Calculated properties

Formula  Space group  Theory  Remark  Formation energy per atom [eV/atom]
C1 Rh2 Ru1 Y1  P4/mmm  DFT (PBEsol)  -  -0.4
Ca1 Ni3 Si6 Sr2  C2/m  TM  -  -0.6
Mg3 Se4 Sn1  I4̄2m  DFT (PBEsol)  -  -0.9
Cr1 Nb1  Pm3̄m  RPA@r²SCAN  -  0.0
Mo2 N3 V1  R32  r2SCAN meta-GGA  -  -0.8
ordered TiSi₀.₅Ge₀.₅  P2/m  DFT (PBEsol)  -  -0.6
RhCu2Al4  I4/mmm  MACE-MPA-0 (machine-learned potential)  -  -0.4
A15 Nb₃Ga  -  r2SCAN meta-GGA  -  -0.2
CsInZrF6  C2  r2SCAN meta-GGA  doubtful: it relaxed to a cell whose proportions differ from the given one's by over 8%  -3.3
La2 Li1 Si2 Zn1  P6̄m2  PET-OMAD-S (machine-learned potential)  -  -0.5
Ni1 Ru1 Si2  Cm  MACE-MPA-0 (machine-learned potential)  -  -0.5
Hg1 Te3 Zn2  I2₁2₁2₁  mBEEF  doubtful: it includes the strain energy of another functional's geometry  -0.3